[PBEsol] AgCuIn2S2Te2 (C2): B0 = 56 GPa
[r2SCAN] Ir2RhAl3 (Cmmm), -2% biaxial strain in the (001) plane (remark: without LO-TO splitting): maximum zone-center phonon frequency (no LO-TO splitting) = 367 cm-1
[HSE06] ZnGa4P4S (R3m, No. 160), +1.5% (11-20) biaxial strain, out-of-plane dimension fixed: computed lowest direct band-gap energy E_dir = 2.331 eV
[HSE06] Mg2Zn3CdS2Se4 (P1), -4.5% biaxial strain in the (100) plane: distance from magnesium to the furthest atom in its first coordination sphere = 2.542 angstrom, out-of-plane strain normal to (100) = 3.358 %
[r2SCAN] SnSiGe2 (R3m, No. 160), P = 2 GPa: volumetric strain = -2.809 %
[r2SCAN] Sc2TiN2 (Immm, No. 71): λep = 0.450, 300 K electron mean free path = 4.398 nm
[HSE06] Mg4Zn2S3Se3 (P3m1): computed lowest direct band-gap energy E_dir = 3.200 eV
[r2SCAN] Hf3ZrSb2 (C2/m, No. 12): V/N = 22.1 Å³/atom
[r2SCAN] Tl2BaSn2Te4 (C2/m), +1.5% uniaxial strain along [010]: V/N = 37.4 Å³/atom
[PBEsol] Sc3Mn2Pd (P4/mmm, No. 123): lowest ω_opt(Γ) (< 0 if imaginary) = 98.25 cm-1
[SevenNet-0 (machine-learned potential)] CdHgZn2O4 (R3m, No. 160): B0 = 101 GPa
[HSE06] CaRuCoAs2 (I-4m2, No. 119) (remark: doubtful: it relaxed to a cell whose proportions differ from the given one's by over 8%): computed band gap = 0.00 eV